crystal; symmetry; case; method; remark; result
Ru3Sn2Si; Cmmm; -; optB88-vdW; -; electronic density of states near the Fermi level (within about 0.2 eV) 0.339 states/eV per atom
rutile vanadium dioxide; P4₂/mnm, #136; -; N12; -; "electronic density of states near the Fermi level (within about 0.2 eV) 0.544 states/eV per atom; degree of spin polarisation around E_F 86.44 %; maximum spin magnetic moment on a single atom 1.013 μ_B"
tantalum tin selenide (TaSnSe₂); P6̄m2, #187; -; rev-vdW-DF2; -; "electronic density of states near the Fermi level (within about 0.2 eV) 0.439 states/eV per atom; mean magnitude of the group velocity on the Fermi surface 5.050 10⁵ m/s; polycrystalline shear modulus in the Voigt-Reuss-Hill approximation 23.15 GPa; E_VRH 61.86 GPa; elastic stiffness constant C11 128.5 GPa; elastic stiffness constant C12 34.81 GPa"
hexagonal titanium diboride; -; uniaxial strain ε = -2.25% along [112̄0]; DFT (r2SCAN); -; "electronic density of states near the Fermi level (within about 0.2 eV) 0.129 states/eV per atom; ΔE vs. the undeformed cell 9.169 meV atom⁻¹; uniaxial tensile stress (negative in compression) -15.53 GPa"
indium tin antimonide (InSnSb); P3m1, #156; -; DFT (PBEsol); -; "electronic density of states near the Fermi level (within about 0.2 eV) 0.379 states/eV per atom; mean magnitude of the group velocity on the Fermi surface 9.689 10⁵ m/s; polycrystalline shear modulus in the Voigt-Reuss-Hill approximation 23.56 GPa; E_VRH 59.62 GPa; elastic stiffness constant C11 76.08 GPa; elastic stiffness constant C12 16.47 GPa"
W-Pt compound WPt₅; P6̄2m, #189; -; DFT (LDA); -; electronic density of states near the Fermi level (within about 0.2 eV) 1.055 states/eV per atom
NbNi6Ga; P-6m2; -; r2SCAN+rVV10; -; electronic density of states near the Fermi level (within about 0.2 eV) 0.448 states/eV per atom
Y-Ag-Al compound YAg₂Al; P6₃/mmc, #194; -; hybrid DFT (HSE06); -; electronic density of states near the Fermi level (within about 0.2 eV) 0.464 states/eV per atom
Sc-Pt-In compound ScPtIn; P6̄2m, #189; -; DFT (PBEsol); -; electronic density of states near the Fermi level (within about 0.2 eV) 0.660 states/eV per atom
2H-tantalum disulfide; P6₃/mmc, #194; +3% strain along the [11̄00] axis, no transverse cell relaxation; r2SCAN-L; -; electronic density of states near the Fermi level (within about 0.2 eV) 0.839 states/eV per atom
C4SiGe5; Cm; -; DFT (PBEsol); -; electronic density of states near the Fermi level (within about 0.2 eV) 0.108 states/eV per atom
Mg-Cu-Al compound Mg₂Cu₂Al; Immm, #71; fixed Mg₂Pd₂Al cell; r2SCAN+SOC; -; electronic density of states near the Fermi level (within about 0.2 eV) 0.280 states/eV per atom
lanthanum osmium silicide (LaOsSi₃); I4mm, #107; -; DFT (r2SCAN); -; electronic density of states near the Fermi level (within about 0.2 eV) 0.352 states/eV per atom
FeMn3B2; Fmm2; -; HISS; -; electronic density of states near the Fermi level (within about 0.2 eV) 0.233 states/eV per atom
Ta-Cr-Fe compound Ta₂CrFe; Fm3̄m, #225; -; WC; -; "electronic density of states near the Fermi level (within about 0.2 eV) 0.473 states/eV per atom; mean magnitude of the group velocity on the Fermi surface 3.105 10⁵ m/s"
Ti; P6/mmm; +2.4% uniaxial strain along [1-100]; vdW-DF-cx; doubtful: the average over energy may be far from the value at the Fermi level itself, and can even change the other way; electronic density of states near the Fermi level (within about 0.2 eV) 1.025 states/eV per atom
Cu₃SbSe₄; P4̄3m, #215; -; DFT (r2SCAN); -; electronic density of states near the Fermi level (within about 0.2 eV) 0.305 states/eV per atom
Mg-Cu-Pb compound Mg₃Cu₂Pb; P4/mmm, #123; -; TM; -; electronic density of states near the Fermi level (within about 0.2 eV) 0.309 states/eV per atom
lanthanum iron germanide (LaFe₂Ge₂); I4/mmm, #139; uniaxial strain ε = +0.8% along [100]; hybrid DFT (HSE06); -; "electronic density of states near the Fermi level (within about 0.2 eV) 0.321 states/eV per atom; ΔE vs. the undeformed cell 0.780 meV atom⁻¹; uniaxial tensile stress (negative in compression) 1.843 GPa"
lanthanum titanium zinc germanide (LaTiZnGe₂); I4̄m2, #119; -; SCAN; -; "electronic density of states near the Fermi level (within about 0.2 eV) 0.455 states/eV per atom; degree of spin polarisation around E_F 33.55 %; maximum spin magnetic moment on a single atom 0.325 μ_B"
Zr-Ag compound Zr₃Ag; Pm3̄n, #223; fixed Zr₃Zn cell; DFT (r2SCAN); -; electronic density of states near the Fermi level (within about 0.2 eV) 1.206 states/eV per atom
copper germanide (Cu₇Ge); Fm3̄m, #225; shear strain of +2.25% between the [110] and [001] directions; HISS+SOC; -; "electronic density of states near the Fermi level (within about 0.2 eV) 0.220 states/eV per atom; ΔE vs. the undeformed cell 1.625 meV atom⁻¹; shear stress τ 1.888 GPa"
Mg-Zr-Ru compound MgZrRu₄; F4̄3m, #216; +3% equibiaxial strain in (001); DFT (r2SCAN); -; "electronic density of states near the Fermi level (within about 0.2 eV) 1.042 states/eV per atom; ΔE vs. the undeformed cell 11.96 meV atom⁻¹; half-trace of the in-plane stress tensor (compression negative) 4.248 GPa"
TiCo2Pt; P4/mmm; -0.75% biaxial strain in the (001) plane; r2SCAN+rVV10; doubtful; "electronic density of states near the Fermi level (within about 0.2 eV) 0.507 states/eV per atom; mean magnitude of the group velocity on the Fermi surface 3.169 10⁵ m/s; degree of spin polarisation around E_F -89.27 %; maximum spin magnetic moment on a single atom 1.394 μ_B; ΔE vs. the undeformed cell 1.613 meV atom⁻¹; half-trace of the in-plane stress tensor (compression negative) -2.828 GPa"